DFT results

| crystal | space group | case | method | remark | result |
|---|---|---|---|---|---|
| Hf3TiSi2C6 | #157 | - | DFT (LDA) | doubtful: the cell and its end members may not have kept one structure | formation energy referenced to the P3m1 phases of HfSiC2 and HfTiC2 56.09 meV atom⁻¹ |
| Ga2ScInN4 | #47 | - | RPBE | - | theoretical electronic band gap 0.00 eV |
| ordered W0.5Mo0.5O3 | #6 | - | rVV10 | - | average layer spacing d_avg 7.091 Å |
| 6R-TaS2 | #160 | sheet, 3 layers | PBE+D3(BJ) | - | cleaving energy 0.59 J/m2 |
| FeNiB2 (0 1 0) | #38 | 7.0 Å film | DFT (LDA) | - | E_surf 3.57 J/m2 |
| InGa3Te2SeS | - | sheet | PET-OMAD-S (machine-learned potential) | - | average in-plane Young's modulus Y_2D 52.88 N/m; ΔE_mix vs. isostructural 2D In4Te2SeS and 2D Ga4Te2SeS 16.21 meV atom⁻¹ |
| MgZn2S3 | - | (010) film, about 12 Å thick ({110} on the underlying cubic axes) | DFT (LDA) | - | ionization energy 6.15 eV |
| A-type Y2O3 (11-20) | #164 | 7.3 Å film | DFT-PBEsol | - | ionization energy 4.39 eV |